orthorhombic nickel germanide (Pnma); DFT (LDA) (remark: doubtful: it includes the strain energy of another functional's geometry); enthalpy of formation: -0.30 eV atom⁻¹
In2TeS, sheet; DFT (r2SCAN); enthalpy of formation: -0.56 eV atom⁻¹
Hf1 Pd1 Si1 (Pnma); PET-MAD-S 1.6 (machine-learned potential); enthalpy of formation: -0.98 eV atom⁻¹
Al1 Te4 V1 (P2/m); DFT (LDA) (remark: doubtful: it includes the strain energy of another functional's geometry); enthalpy of formation: -0.25 eV atom⁻¹
spinel CdIn2O4 (Fd-3m); DFT-PBE; enthalpy of formation: -1.44 eV atom⁻¹
InGa2P2As (Imm2); DFT-PBE; enthalpy of formation: -0.32 eV atom⁻¹
Al1 B2 N6 Sc3 (Cm); WC (remark: doubtful: it includes the strain energy of another functional's geometry); enthalpy of formation: -1.41 eV atom⁻¹
Al1 B10 N12 Sc1 (Imm2); DFT-PBEsol (remark: doubtful: it includes the strain energy of another functional's geometry); enthalpy of formation: -1.08 eV atom⁻¹
Al2 Cu1 Ru1 (Cmme); PET-OMAD-S (machine-learned potential); enthalpy of formation: -0.50 eV atom⁻¹
WTiSe4, sheet; DFT-PBEsol; enthalpy of formation: -0.73 eV atom⁻¹
Cd2InSbS4Br2 (Cm); DFT-PBE; enthalpy of formation: -0.59 eV atom⁻¹
C1 Ge7 Si8 (Pm); PET-MAD-S 1.6 (machine-learned potential); enthalpy of formation: 0.13 eV atom⁻¹